First-principles data

When neutral Ir on the Ta site in ZrTa2Ir9 [P4/mmm] (24-atom host supercell) is calculated with DFT (PBEsol), the D(E) averaged from about 0.4 eV below to about 0.4 eV above E_F is 0.636 states/eV per atom.

We ran DFT (PBEsol) on TaPd8(100) [I4/mmm] (film thickness 4.1 Å) and found that its γ_surf is 2.1 J/m².

When Ru replacing Si in ε-FeSi-type NiSi (1 in every 16 substituted) is calculated with rev-vdW-DF2, the D(E) averaged from about 0.4 eV below to about 0.4 eV above E_F is 0.371 states/eV per atom.

We ran DFT (PBEsol) on neutral Al on the Au site (next to 2 Al and 10 Au) in Au5Al [P-62m] (36-atom host supercell) and found that its average displacement of first-nearest-neighbor atoms away from the defect site is -0.038 Å and its maximum atomic displacement in the host lattice is 0.219 Å.